Computed values

HSE06 run on tetragonal TaPt9Ga2 (P4/mmm), Si(Ga), on 1 of 8 sublattice sites (remark: doubtful: it includes the strain energy of another functional's geometry) finished: substitutional energy = 0.49 eV
PBEsol run on TiPt8 (I4/mmm), Au substituting for Pt (next to 11 Pt and 1 Ti), 4.17% Au finished: mean density of states in a window of roughly ±0.4 eV centred on EF = 0.824 states/eV per atom
PBEsol run on Ti2Ru6C (Fm-3m) finished: mean density of states in a window of roughly ±0.4 eV centred on EF = 0.994 states/eV per atom
rigid-ion Morse (force field) run on tetragonal Mg3MnO4 (I4/mmm) (remark: not the ground state) finished: G_Hill = 94.29 GPa, E_VRH = 235.7 GPa, C11 = 277.0 GPa, C12 = 95.47 GPa, C13 = 96.72 GPa, C33 = 282.9 GPa
r²SCAN+D3(BJ) run on monoclinic V2CrS6 (C2/m), 2D slab, 1 ML finished: energy of cleavage = 0.41 J/m²
PBEsol run on monoclinic ordered CdSe0.5Te0.5 (010) surface (Cm), t_film = 6.7 Å finished: ionization potential = 5.57 eV
HSE06+D3 run on monoclinic WMoSTe3 (Pm) finished: calculated VBM–CBM gap = 1.19 eV
PET-OMat-S (machine-learned potential) run on tetragonal Y2ScGa2 (P4/mbm), Gd(Y), on 1 of 12 sublattice sites finished: substitutional energy = 0.13 eV
HSE06 run on TiPdGe (F-43m), neutral Ti-on-Ge antisite, 24-atom cell, from the pure elements (remark: doubtful: it includes the strain energy of another functional's geometry) finished: formation enthalpy = 3.01 eV
HSE06 run on tetragonal Cu9ZnGa2 (P4/mmm), v(Cu)⁰ (site 1 of 4), calculated in a cell of 48 atoms finished: mean density of states in a window of roughly ±0.4 eV centred on EF = 0.216 states/eV per atom
r²SCAN+rVV10 run on rhombohedral BaNi3 (11-20) surface (R-3m), t_film = 8.1 Å (remark: doubtful: the cells may be in different spin or electronic states, so their differences needn't come from the stated change) finished: work function φ = 3.07 eV
optB88-vdW run on orthorhombic Ti3Mo (110) surface (Imma), t_film = 6.8 Å finished: work function φ = 4.05 eV
r2SCAN run on trigonal Ba3Ru2BiO9 (P-3m1), N(O) (next to 1 Ru), on 1 of 18 sublattice sites finished: mean density of states in a window of roughly ±0.4 eV centred on EF = 0.544 states/eV per atom
r2SCAN run on hexagonal Ti4InN2S (P-6m2), Cd(In), on 1 of 4 sublattice sites finished: substitutional energy = 0.29 eV
TM run on rhombohedral SrCa2LaNi8 (R3m) finished: calculated VBM–CBM gap = 0.00 eV
r2SCAN run on monoclinic Mg3Zn8Ga (Cm), v(Zn)⁰ (site 4 of 6), calculated in a cell of 36 atoms finished: mean density of states in a window of roughly ±0.4 eV centred on EF = 0.279 states/eV per atom